Simulation summary

Ru(0001) slab with an ordered (2×2) overlayer of O adatoms in threefold hcp positions (¼ monolayer), Cl atom (bonded to 3 Ru of the surface) of reacted MoCl5 (split into Cl4Mo (on Ru) and Cl (on Ru)), at a coverage of 0.99/nm²; PBEsol ΔSCF on r²SCAN+rVV10 geometries (remark: not checked against measurements; other products may be lower); ΔBE(Cl 2p3/2) vs. Cl bonded to H in HCl(g) (adsorbate-free surface work function Φ added): -3.57 eV
bare (100) face of TiN, Cl atom (bonded to Si, and to Ti of the surface; Cl-Si 2.39 Å, Cl-surface Ti 2.50 Å; one of 2 alike) of intact adsorbed Si(nPr)Cl3, at a coverage of 0.86/nm²; RPBE ΔSCF on r²SCAN+rVV10 geometries (remark: not checked against measurements; at best metastable, as a reacted form is lower; a bond of the surface opens); core-level Cl 2p3/2 binding-energy shift (relative to Cl bonded to Si in gaseous Si(nPr)Cl3, after adding the adsorbate-free surface's work function): -4.06 eV
Ir(111), with a quarter layer of O in fcc hollows (2×2), Cl atom (bonded to Ti; one of 2 alike) of intact adsorbed TiCl4, coverage 0.98 per nm²; r²SCAN ΔSCF on r²SCAN+rVV10 geometries (remark: not checked against measurements); ΔBE(Cl 2p3/2) vs. Cl bonded to Ti in TiCl4(g) (adsorbate-free surface work function Φ added): -2.73 eV; Cl 2p3/2 initial-state shift vs. Ti-bound Cl in TiCl4(g), adsorbate-free surface work function added: -0.48 eV; Cl 2p3/2 final-state shift (screening part only) vs. Ti-bonded Cl in TiCl4(g), after adding the adsorbate-free surface work function: -2.25 eV
OH-terminated m-HfO2(-111) (terminal OH: 2.3 nm⁻², bridging OH: 2.3 nm⁻²), Cl atom (bonded to Si, and to Hf of the surface; one of 3 alike) of intact adsorbed Si2Cl6, at a coverage of 0.76/nm²; r²SCAN ΔSCF on r²SCAN+rVV10 geometries (remark: not checked against measurements; partly dissociated, with a bond stretched by over 18%; at best metastable, as a reacted form is lower); Cl 2p3/2 core-level shift with respect to Si-bound Cl in gaseous Si2Cl6: -2.88 eV; Cl 2p3/2 BE shift, initial-state part (reference: Cl bonded to Si in gas-phase Si2Cl6): -1.36 eV; final-state term of ΔBE(Cl 2p3/2) vs. gas-phase Si2Cl6 (reference Cl bonded to Si): -1.52 eV
α-cristobalite SiO2(101) slab with single (Q3) silanols at a coverage of 4.9 nm⁻², Cl atom (in Cl4Ta; bonded to Ta) of the adsorbed product of the step O-H* + TaCl5 → O-TaCl4* + HCl, at a coverage of 0.61/nm²; HSE06 ΔSCF on r²SCAN+rVV10 geometries (remark: not checked against measurements; the product may have lower forms); chemical shift ΔE_b of the Cl 2p3/2 photoelectron line against its mean position for the different Ta-bonded Cl atoms in TaCl5 vapour: -0.56 eV
amorphous InGaZnO4 with 6.9 OH per nm², Cl atom (in Cl3HOTa; bonded to Ta; accepting an H bond from O; one of 2 alike) of the adsorbed product of the step O-TaCl4* + H2O → O-TaCl3(OH)* + HCl (earlier: TaCl5 binds at O-H and loses Cl as HCl), coverage 0.86 per nm²; HSE06 ΔSCF on r²SCAN+rVV10 geometries (remark: not checked against measurements; one small patch, and a learned potential made the glass; the surface is metastable, as it has a lower form; the product may have lower forms); chemical shift ΔE_b of the Cl 2p3/2 photoelectron line against its mean position for the different Ta-bonded Cl atoms in TaCl5 vapour: -2.37 eV
bare (001) surface of C54-TiSi2, Cl atom (bonded to Si, and to Ti of the surface; one of 2 alike) of intact adsorbed SiHCl3, at a coverage of 0.64/nm²; PBEsol ΔSCF on r²SCAN+rVV10 geometries (remark: not checked against measurements; the thin slab distorts; the surface is metastable, as it has a lower form; at best metastable, as a reacted form is lower); ΔBE(Cl 2p3/2) vs. Cl bonded to Si in SiHCl3(g) (adsorbate-free surface work function Φ added): -1.80 eV
(0001)-oriented β-Si3N4 with surface concentrations of 6.0 × 10¹⁴ NH2/cm² and 6.0 × 10¹⁴ NH/cm², Cl atom (bonded to Ge; Cl-Ge 2.19 Å; one of 2 alike) of intact adsorbed GeCl4, at a coverage of 0.67/nm²; PBEsol ΔSCF on r²SCAN+rVV10 geometries (remark: not checked against measurements; a bond of the surface opens); Cl 2p3/2 core-level shift with respect to Ge-bound Cl in gaseous GeCl4: -3.91 eV